{"formula": "MgCr5Te8", "sg": "F-43m", "xc": "DFT-PBEsol", "formation energy [eV/atom]": -0.16}